DFT results

compound & symmetry & system & functional & remark & work function [eV] \\
\hline
PtSiY$_2$ & - & (001)-oriented film, about 7 Å thick (on the ordered crystal's own axes), with Lu for the outermost Y & PBEsol & - & 2.90 \\
CCaNNi & No. 129 & (100) slab, 6.8 Å film & r2SCAN+rVV10 & - & 3.00 \\
Ru4AuAl5 & P4/mmm & (110) surface, 8.6 Å film & MS-B86bl & - & 4.68 \\
YFeIrSi2 & I-4m2 & (100) surface, 6.0 Å film & HSE06 & - & 4.19 \\
TaSnSSe3 & - & Bi substituting for Se (next to 1 Sn and 2 Ta) in a sheet, 16.7% Bi & HISS & doubtful & 5.29 \\
AlIr$_2$Zn & No. 225 & (110) slab, 12.7 Å film & LDA & - & 5.33 \\
Cr$_3$N & No. 182 & (11-20) slab, 11.5 Å film & HSE12s & - & 3.59 \\
IrRu$_5$ & No. 189 & (10-10) slab, 8.1 Å film & PBEsol & - & 4.50 \\